Computed values

Calculations on a complex of an arsenic-on-gallium antisite defect and a selenium atom occupying an arsenic lattice site (As_Ga–Se_As) in zinc-blende GaAs (space group No. 216) (most stable configuration of each charge state) with HSE06 yield a ΔE_f (q = +1, E_F = E_VBM) at a hydrostatic volume change ΔV/V_0 = -1.5% of 77 meV, a ΔE_f (q = +1, E_F = E_VBM) at a hydrostatic volume change ΔV/V_0 = +1.5% of -76 meV, a strain-induced change in formation energy of the defect in charge state +1 with the Fermi level at the valence band maximum, most favourable orientation, (001) biaxial strain of -2% of 173 meV, a strain-induced change in formation energy of the defect in charge state +1 with the Fermi level at the valence band maximum, most favourable orientation, (001) biaxial strain of +2% of 0 meV, a strain-induced shift in formation energy for the lowest-energy defect orientation, uniaxial stress along [110], -1% strain, q = +1, E_F = E_VBM of 39 meV and a strain-induced shift in formation energy for the lowest-energy defect orientation, uniaxial stress along [110], +1% strain, q = +1, E_F = E_VBM of -48 meV.
With r2SCAN+rVV10, we obtain for La-doped antipolar orthorhombic Pbca HfO2 with 12.5% La on the cation sites and 3.12% charge-compensating O vacancies on the O sites (in-plane cell vectors of the polar phase's (111) plane scaled by +2% biaxial strain, own orientation of lowest energy, one special quasi-random Hf28La4O62 cell) a cell volume normalised by the number of cation sites of 35.06 Å^3 and a (σ_xx + σ_yy)/2 with z along the plane normal, tensile positive of 6.1 GPa.
Calculations on a-SnO2 with interstitial H (sample #6 (156 atoms), Fermi level at the CBM, relative to ½H2) with DD-PBE0 (remark: a learned potential made the glass; the activation energy is too high, to judge by measurements on In-Ga-Zn oxides) yield a combined formation (lowest) and long-range migration energy, E_f + E_b, in the +1 charge state of -0.20 eV.
Calculations on the fourth transition state in the aqueous cleavage of the Ta-O bond of TaO(OH)2-OTaO(OH)2 (a cluster model of Ta2O5) by oxalic acid (3 further explicit waters, etchant at 1 mol/L, a path on which the metal first binds the new group; at this point: Ta-O breaks) with B3LYP-D4/C-PCM yield a distance between the central Ta and the leaving O of 3.148 Å and an imaginary frequency (absolute value) of 61 cm-1.
With HSE06, we obtain for a complex of a niobium atom occupying a hafnium lattice site and a sulfur atom occupying an oxygen lattice site (Nb_Hf–S_O) in monoclinic HfO2 (most stable configuration of each charge state) (remark: the supercell may bias an open shell's anisotropy; not checked against measurements) a lowest eigenvalue of the elastic dipole tensor in charge state 0 (positive for lattice expansion) of -3.9 eV, an intermediate eigenvalue of the elastic dipole tensor in charge state 0 (positive for lattice expansion) of 4.6 eV and a largest principal value of the elastic dipole tensor in charge state 0 (positive for lattice expansion) of 19.7 eV.
Calculations on an added Sb atom in TiSi2 (space group Fddd) (having taken the site of one Si, which it pushed off) with r²SCAN yield a net Bader charge of antimony of -0.55 e, a Sb site moment, m(Sb) of 0 Bohr magnetons, a trace of the relaxation volume tensor of 26.9 Å^3, a minimum Sb-Ti distance of 2.65 Å and a minimum Sb-Si distance of 2.67 Å.
With LC-ωPBE-D3(BJ)/SMD//B3LYP-D4 with no outer waters and a literature proton hydration energy, we obtain for the acid–base equilibrium [Cr(C4H5O6)(H2O)4]²⁺ ⇌ H⁺ + [Cr(C4H4O6)(H2O)4]⁺ in aqueous medium (ligand, in any protonation state: L-tartrate) (remark: the same calculation in ωB97M-V/SMD missed its lab check; the method's mean absolute error on like measurements is 4.1 log units) an acidity constant pK_a at 25 °C of -6.2.
Calculations on the reaction HCHO* → HCO* + H* on Ir(111) precovered with 1.9 hfac per nm² (1.61 nm² cell, hfac: hexafluoroacetylacetonate) with rev-vdW-DF2 (remark: this method missed its lab check on clean surfaces' barriers; the saddle is mainly another motion than the bond's breaking; the clean surface's cell may differ in width; the clean surface's value is doubtful) yield a ΔE_TS relative to the clean surface (gas-phase reference for both) of 0.12 eV.
Calculations on H/Si0.5Ge0.5(100)-p(2×2) (buckled dimers) at 9.8 H nm⁻², from the clean surface (1.23 nm² surface cell) with r2SCAN+rVV10 (remark: a rebuilt layer, which a real surface needn't reach; one random arrangement of the alloy; this method missed its lab check on level shifts) yield a valence-band maximum (VBM) of the upper half-slab on the absolute vacuum scale of -5.06 eV and a conduction band edge of the slab's upper half on the absolute (vacuum) scale of -3.52 eV.
With HSE06 on r2SCAN geometries, we obtain for an H atom (neighbours In at 1.97 Å (which has 3 O), In at 2.07 Å (5 O); nearest O at 2.40 and 2.69 Å) at an O vacancy with one H 2.3 Å away (charge 0; as H on metal; the missing O was bonded to 2 In and 1 Ga; the metals nearest to the vacant site are Ga at 1.7 Å, In at 1.8 Å, In at 2.5 Å, Ga at 2.9 Å and Zn at 3.1 Å) in amorphous mixed oxide of indium, gallium and zinc in the atomic proportions 2:3:1 (remark: a learned potential made the glass; this form is never the stable one in HSE06) a spin-up minus spin-down s-electron count in the atomic PAW sphere of 0.089 electrons.
With rev-vdW-DF2, we obtain for the band of the Si-O stretch of OH bonded to Si (mixed with the bend of OH bonded to Si; the lower in wavenumber of 2 such; one mode per cell) at the reacting site after the step O-H* + Ru(EtCp)(dmpd) → O-Ru(dmpd)* + EtCpH (dmpd = 2,4-dimethylpentadienyl) on α-cristobalite SiO2(101) with 4.9 single silanols per nm² (1.6 nm² cell) (remark: such values missed their lab check in r2SCAN+rVV10; the product may have lower forms) a harm. freq. of 891 cm-1.
Calculations on the dissociation of adsorbed N2H4 into 2 adsorbed NH2 on Rh(111) at a Cp precoverage of 1.3 nm⁻² (surface cell area 1.57 nm²) with rev-vdW-DF2 (remark: this method missed its lab check on clean surfaces' barriers; the clean surface's cell may differ in width) yield a ΔE_TS relative to the clean surface (gas-phase reference for both) of 0.21 eV.
With r²SCAN, we obtain for an O atom (bonded to 1 In and 2 Ga; 2.86 Å from the defect) at an O vacancy with one H 2.8 Å away (charge -1; as H on metal; the missing O was bonded to 3 Ga; the metals nearest to the vacant site are Ga at 1.5 Å, Ga at 1.7 Å, Ga at 2.2 Å, Ga at 3.2 Å and Ga at 3.3 Å) in amorphous indium gallium oxide with an atomic In:Ga ratio of 1:5 (remark: such values missed their lab check; a learned potential made the glass; metals trap two of the electrons, and in HSE06 such forms are almost never as stable as charge +1) an electric quadrupole coupling constant C_Q of the O-17 nucleus of 5.27 MHz and an asymmetry parameter η of the electric field gradient tensor of 0.54.
Calculations on a C atom (bonded to 2 C and Si) of intact adsorbed SiPh(OMe)3 on OH-terminated amorphous Al2O3 (7.2 OH nm⁻²) (surface concentration Γ = 0.45 nm⁻²) with HSE06 ΔSCF on r2SCAN+rVV10 geometries (remark: its lab check passed, but had no case like this; one small patch, and a learned potential made the glass; the surface is metastable, as it has a lower form) yield a C 1s core ionization energy (relative to the vacuum level of the surface with no adsorbate, calibrated using one experimental peak) of 289.87 eV.
Calculations on the band of the symmetric C-H stretch of CH3 bonded to three Ru (3 modes per cell) at the reacting site after the step AlMe2* → AlMe* + Me* (earlier: AlMe3 monomer dissociates at its bond to Me) on clean Ru(0001) surface (cell area 1.0 nm²) with rev-vdW-DF2 (remark: such values missed their lab check in r2SCAN+rVV10; one Me had left the Al atom beforehand, which the equation doesn't show; the product may have lower forms) yield an intensity-weighted average harmonic wavenumber of 2692 cm-1.
Calculations on tin diffusion via vacancies in ZrC (space group No. 225) (Zr-site substitutional–vacancy pair, vacancy also on the Zr site) with PBEsol on r2SCAN geometries (remark: not checked against measurements; a lower path may be missing; activation energies built on it missed their lab check) yield an E_m (3D) of 6.18 eV and an energy of the highest solute–vacancy exchange transition state above the lowest-energy solute–vacancy pair of 4.55 eV.
With LAK on r2SCAN geometries, we obtain for a Ga atom (bonded to 4 O; 3.63 Å from the defect) at interstitial H (charge -1; as H on metal; nearest metals Ga at 1.8 Å, In at 1.9 Å, Ga at 2.2 Å, Ga at 3.2 Å and Ga at 3.3 Å) in amorphous mixed oxide of indium, gallium and zinc in the atomic proportions 1:4:1 (remark: such values missed their lab check; a learned potential made the glass; usually not the lowest form at this charge; includes a lasting rearrangement of the glass) a ⁷¹Ga quadrupole coupling constant (C_Q) of 14.4 MHz.
With r2SCAN+rVV10, we obtain for a scandium atom occupying a cadmium lattice site (Sc_Cd) in ordered Mg0.75Cd0.25Te (space group No. 215) (alloy with an ordered atomic arrangement) a no. of unpaired electrons for defect charge +1 of 0.0 and a no. of unpaired electrons for defect charge 0 of 1.
Calculations on an O atom (bonded to 3 In and 1 Ga; 3.82 Å from the defect) at an O vacancy with one H 3.9 Å away (charge -1; as H on metal; the missing O was bonded to 2 Ga and 1 Zn; the metals nearest to the vacant site are Ga at 1.3 Å, Ga at 2.1 Å, In at 2.1 Å, Ga at 3.3 Å and Ga at 3.4 Å) in amorphous mixed oxide of indium, gallium and zinc in the atomic proportions 1:2:1 with r²SCAN (remark: such values missed their lab check; a learned potential made the glass; metals trap two of the electrons, and in HSE06 such forms are almost never as stable as charge +1) yield an electric quadrupole coupling constant C_Q of the O-17 nucleus of 1.61 MHz and an asymmetry parameter η of the electric field gradient tensor of 0.64.
Calculations on a step kink (close-packed steps, A/B alternating) on the (0001) surface of Co (space group No. 194) (no reconstruction, (-1 3 -2 18) vicinal surface with 7.7 Å wide terraces and a kink-kink distance of 6.1 Å, average of A- and B-type steps, average for 11-fold coordinated Co atoms (neighbors within 2.92 Å)) with PBEsol yield a displacement u_⊥ from the bulk lattice site (normal to the vicinal plane, positive outwards) of 0.04 Å, a mean signed deviation of bond lengths from their bulk values of -0.2 %, a centre of gravity of the occupied d states referenced to the Fermi energy of -2.21 eV and an on-site magnetic moment m of 1.62 Bohr magnetons.
With r²SCAN, we obtain for an O atom (bonded to 2 In and 2 Zn; to 1 In and 2 Zn without the defect; 2.65 Å from the defect) at interstitial H (charge -1; as H on metal; nearest metals Zn at 1.6 Å, In at 2.0 Å, In at 2.7 Å, Zn at 2.7 Å and Zn at 2.8 Å) in amorphous indium zinc oxide with an atomic In:Zn ratio of 1:1 (remark: such values missed their lab check; a learned potential made the glass; usually not the lowest form at this charge; includes a lasting rearrangement of the glass) an electric quadrupole coupling constant C_Q of the O-17 nucleus of 2.62 MHz and an asymmetry parameter η of the electric field gradient tensor of 0.81.
With collision-limit rate theory on r2SCAN-D4//ωB97X-D3(BJ), we obtain for the gas-phase ligand exchange ZrCl4 + Ga(CH3)3 → Zr(CH3)Cl3 + Ga(CH3)2Cl (remark: not checked against measurements; no saddle was found, and the real rate may be far lower) a log10 rate constant (upper bound, cm3 molecule-1 s-1, 100 °C, high-P limit) of -13.5, a log10 rate constant (upper bound, cm3 molecule-1 s-1, 200 °C, high-P limit) of -12.4, a log10 rate constant (upper bound, cm3 molecule-1 s-1, 300 °C, high-P limit) of -11.6 and a log10 rate constant (upper bound, cm3 molecule-1 s-1, 400 °C, high-P limit) of -11.1.
Calculations on the reaction HCl(g) → HCl(surface, split or whole) on (001) surface of anatase TiO2, initially clean, following adsorption of 5.5 HCl nm⁻² (1.28 nm² surface cell) with RPBE//r2SCAN+rVV10 (remark: not checked against measurements; a rebuilt layer, which a real surface needn't reach; the starting surface has a lower form) yield a cumulative average reaction energy up to this coverage, starting from zero of -0.80 eV and a mean reaction energy between 3.1 nm⁻² and this coverage of -0.17 eV.
With RPBE on r2SCAN geometries, we obtain for palladium diffusion via vacancies in HfN (space group No. 225) (Hf-substitutional, in a pair with V_Hf, rich limits at Δμ_i = 0 or zero vacancy formation energy, whichever is reached first, without other compounds) (remark: the same calculation in r2SCAN missed its lab check; diffusion in real samples may be far faster) a diffusion activation energy at the equilibrium vacancy concentration under Hf-rich conditions of 3.52 eV and a diffusion activation energy at the equilibrium vacancy concentration under N-rich conditions of 2.76 eV.